DFT results

When the band of the O-H stretch of OH bonded to Hf (the 2nd highest in wavenumber of 3 such; one mode per cell) at the reacting site before the step Hf-O-H* + Hf(NMe2)4 → Hf-O-Hf(NMe2)3* + HNMe2 (earlier: HfCl4 binds at O-H and loses Cl as HCl, then H2O replaces the grafted group's Cl with OH, releasing HCl (three times)) on α-cristobalite SiO2(101) with 4.9 single silanols per nm² (1.6 nm² cell) is calculated with DFT (PBEsol) (remark: such values missed their lab check in r2SCAN+rVV10), the harmonic wavenumber is 3752 cm-1.